{"formula": "In3Al2GaSe6", "case": "freestanding sheet, biaxial in-plane strain ε = +0.75%", "xc": "GGA-PBEsol", "remark": "doubtful", "ionization potential [eV]": 6.15}
{"formula": "Bi3AsSe6", "case": "freestanding sheet, uniaxially strained by +2.4% along a shortest lattice vector", "xc": "r²SCAN", "remark": "doubtful", "ionization potential [eV]": 6.14}